Calculated properties

Within DFT-LDA, GaAlAsSb [P3m1, No. 156] (under an applied pressure of 2 GPa) is found to have a calculated min. direct gap of 0.409 eV.
Sc6O [P-31m, No. 162] (uniaxial [0001] strain of -4.5%) was studied in DFT (PBEsol), where its calculated Eg equals 0.00 eV.
Within MACE-MPA-0 (machine-learned potential), TaNb5AsP5 [Imm2, No. 44] is found to have a bulk modulus B0 of 203 GPa.
Within r2SCAN+D3(BJ)-ATM, InGa3P2Sb2 [P3m1] is found to have a N(E) within ~0.2 eV of EF of 0.029 states/eV per atom.
LuO3 [Cmcm, No. 63] (+2% biaxial (001) strain at constant perpendicular cell length) was studied in AM05, where its N(E) within ~0.2 eV of EF equals 1.124 states/eV per atom.
Li4HfS4 [I-42m] was studied in SevenNet-l3i5 (machine-learned potential), where its formation energy from the elements equals -1.37 eV/atom.
Within DFT-LDA, Sc3ZrSb2 [P-4m2] is found to have a volume per atom of 21.7 Å3/atom.
Within HSE06 hybrid DFT, CdO [Pm-3m] (remark: doubtful: it includes the strain energy of another functional's geometry) is found to have a formation energy from the elements of -0.60 eV/atom. When CdO (cubic, Fm-3m) is measured, the formation enthalpy is -60.86 kcal/mol (298 K).
Within r2SCAN meta-GGA, Rb2VCl3F [Immm] (+1.6% uniaxial strain along [001]) (remark: not the ground state) is found to have a lowest zone-center optical phonon frequency (negative if imaginary) of 48.00 cm-1.
Within PBEsol+DMFT, LiTiPtGa [F-43m] is found to have a calculated Eg of 1.02 eV.
Within HSE06+D3(BJ), Ti2Te5S [Pm, No. 6] is found to have a volume per atom of 23.5 Å3/atom.
AgTaF6 [R-3m] was studied in DFT (PBEsol) (remark: doubtful: the cell is unstable against strain in DFT), where its elastic stiffness c11 equals 18.92 GPa, its elastic stiffness c12 equals 73.62 GPa, its elastic stiffness c13 equals 20.00 GPa, its elastic stiffness c33 equals 26.17 GPa and its elastic stiffness c44 equals 8.83 GPa.
Within DFT (PBEsol), Cs2CoCl6 [Fm-3m, No. 225] is found to have a N(E) within ~0.4 eV of EF of 0.891 states/eV per atom, a spin polarization near the Fermi level of -50.63 %, a VRH shear modulus G of 5.71 GPa, a Hill-averaged Young's modulus of 14.76 GPa, an elastic stiffness c11 of 17.41 GPa and an elastic stiffness c12 of 9.18 GPa.
CaTaVO6 [Cm] was studied in MVS, where its harmonic average of the effective mass of holes over crystal directions equals 5.562 m_0.
KNaTeBrCl5 [P1] was studied in r2SCAN meta-GGA (remark: doubtful), where its average electron effective mass equals 1.49 m_0.
TiSiO4 [I-4, No. 82] was studied in G0W0+BSE, where its binding energy of the lowest Q = 0 exciton equals 2.297 eV, its lowest bright exciton energy equals 5.836 eV and its RI at 589 nm (incl. excitons) equals 1.606.